Calculated properties

Task: estimate the DFT-r2SCAN result for a (10-1)-oriented Nb2PSe2 surface in P2_1/m.
Answer: electron work function 4.8 eV

Q: What does DFT-r2SCAN give for Hf2N2Te in P6_3/mmc?
A: The density is 10.43 g/cm³, the cohesive energy is 6.55 eV/atom and the density of states at the Fermi energy is 0.071 per eV per atom.